Simulation summary

| Crystal | Space group | Case | Functional | Remark | Result |
|---|---|---|---|---|---|
| alpha-quartz silicon dioxide | - | Mg dopant on a Si site complexed with a P dopant on a Si site (Mg(Si)–P(Si)), charge 0, spin 1/2, about C1 symmetry, nucleus: O with 1 Si at 1.65 Å and 1 Mg at 1.99 Å, with the most spin | r2SCAN on HSE06 geometries | HSE06, which gave the structure, may spread the hole too far; in a test radical the isotropic part was over 25% off the all-electron value | isotropic ¹⁷O HFCC -69.8 MHz; ¹⁷O dipolar hyperfine coupling T (A∥ = a_iso + 2T) -95.0 MHz |
| monoclinic HfO2 | P21/c | Cu on Hf's site, charge +1, spin 1, about C1 symmetry, nucleus: O with 2 Hf at 2.06 to 2.09 Å and 1 O at 2.30 Å, 2.71 Å from the atom with the most spin | HSE06 | a lower, rearranged state exists; the ground state is unsure | isotropic ¹⁷O HFCC -23.2 MHz; ¹⁷O dipolar hyperfine coupling T (A∥ = a_iso + 2T) -57.5 MHz; quadrupolar coupling constant χ of oxygen-17 -12.4 MHz; η 0.30; Voronoi spin population of the atom 0.744 electrons; s-orbital spin population in the atom's PAW sphere 0.011 electrons |
| zinc(II) oxide | - | Pt dopant on a Zn site (Pt(Zn)), charge +1, spin 1/2, about Cs symmetry, nucleus: O with 4 Zn at 1.97 to 1.98 Å, 5.2 Å from the atom with the most spin, mean of 2 alike | DD-PBE0 on HSE06 geometries | rough, as it's sensitive to the k-mesh | isotropic ¹⁷O HFCC -3.97 MHz; ¹⁷O dipolar hyperfine coupling T (A∥ = a_iso + 2T) -1.17 MHz |
| alpha-aluminum oxide | #167 | Al vacancy (V(Al)), charge 0, spin 3/2, about C3 symmetry, nucleus: O with 4 Al at 1.86 to 2.08 Å, 2.29 Å from the atom with the most spin, mean of 3 alike | HSE06 | the ground state is unsure | isotropic ¹⁷O HFCC -11.3 MHz; ¹⁷O dipolar hyperfine coupling T (A∥ = a_iso + 2T) -8.25 MHz; quadrupolar coupling constant χ of oxygen-17 3.44 MHz; η 0.72; Voronoi spin population of the atom 0.141 electrons; s-orbital spin population in the atom's PAW sphere 0.005 electrons |